First-principles data

With r2SCAN meta-GGA, we obtain for AsScY (space group I4/mmm, No. 139) a resistivity–mean free path product along the worst axis of 32.4 ×10⁻¹⁶ Ω m² and a spin polarization of the current of 29 %. Calculations on Zr3RhN (space group Cmcm) with r2SCAN meta-GGA yield a resistivity–mean free path product along the worst axis of 24.9 ×10⁻¹⁶ Ω m². Calculations on In2Si2Ti5 (space group Cmce, No. 64) with r2SCAN meta-GGA yield a resistivity–mean free path product along the worst axis of 41.9 ×10⁻¹⁶ Ω m². Calculations on CIn2OZr4 (space group P-3m1, No. 164) with r2SCAN meta-GGA yield a resistivity–mean free path product along the worst axis of 46.1 ×10⁻¹⁶ Ω m². With r²SCAN+U, we obtain for Ag2F6Fe (space group C2/m, No. 12) a resistivity–mean free path product along the worst axis of 180 ×10⁻¹⁶ Ω m² and a spin polarization of the current of 100 %. Calculations on B2Ru5Zr3 (space group P4/mbm, No. 127) with r2SCAN meta-GGA yield a resistivity–mean free path product along the worst axis of 18.0 ×10⁻¹⁶ Ω m². Calculations on Ba6Br3RhSe2 (space group C2/m, No. 12) with r²SCAN+rVV10 yield a resistivity–mean free path product along the worst axis of 118 ×10⁻¹⁶ Ω m² and a spin polarization of the current of 55 %. With r2SCAN meta-GGA, we obtain for OTi6 (space group P-31m, No. 162) a resistivity–mean free path product along the worst axis of 26.2 ×10⁻¹⁶ Ω m².